tetragonal GaCrTaO6 (P42nm) | r2SCAN+U (remark: has imaginary modes) | most imaginary phonon frequency: -168 cm-1 | highest phonon frequency: 846 cm-1
triclinic barium nickel diphosphate (P-1), at 300 K | r2SCAN+U | median speed (heat carriers along the best direction): 1.9 km/s | median lifetime (heat carriers along the best direction): 5.8 ps
tetragonal Ca4Se3S (P4/mmm), at 600 K | r2SCAN+rVV10 | median free path (heat carriers): 17 nm | median speed (heat carriers): 2.7 km/s | median lifetime (heat carriers): 7.1 ps
cubic Mg6Bi2PN (Fm-3m), conduction electrons | r2SCAN + SOC (remark: The undoped crystal's own electrons and holes change the coefficient by 10 μV/K or more up to 10¹⁸ per cm³ at 900 K, and the second set's often at heavier doping and lower temperature too. Those values hang on the gap, and on giving electrons and holes the same relaxation time. r2SCAN usually makes a gap too narrow. HSE06 gives these bands a gap of 0.61 eV) | highest power factor over relaxation time (with a coefficient of at least 100 microvolt per K, 600 K): 26 ×10¹⁰ W/(m K² s)
hexagonal lithium iodide (P63mc) | r2SCAN+rVV10 and r2SCAN | electron Frohlich coupling: 1.23 | electron polaron binding: 52 meV | electron polaron mass: 0.44 m_e | hole Frohlich coupling: 2.65 | hole polaron binding: 115 meV | hole polaron mass: 3.2 m_e
Hf2N2Se (P63/mmc) | r2SCAN | theoretical band gap: 0.95 eV
tetragonal Ba4SrAu2O8 (I4/mmm), conduction electrons | HSE06 + SOC | Seebeck coefficient at 600 K (doping 1e+18 per cm³): -567 μV/K | Seebeck coefficient at 600 K (doping 1e+19 per cm³): -370 μV/K | Seebeck coefficient at 600 K (doping 1e+20 per cm³): -186 μV/K | Seebeck coefficient at 600 K (doping 1e+21 per cm³): -67 μV/K
rhombohedral In3AlO6 (R-3) | r2SCAN (remark: without LO-TO splitting) | top optical phonon: 688 cm⁻¹